According to r²SCAN on HSE06 geometries, Zn on Ga's site next to Zn on Ga's site in zinc-blende GaP in F-43m (charge -1, spin 1/2, about C2v symmetry, nucleus: P with 4 Ga at 2.35 to 2.37 Å, 3.84 Å from the atom with the most spin, mean of 4 alike) (remark: probably depends on the cell's size; the isotropic part lacks core polarization) has an isotropic ³¹P hyperfine coupling constant of 9.05 MHz and a ³¹P anisotropic hyperfine coupling constant b (A∥ = a + 2b) of 7.44 MHz.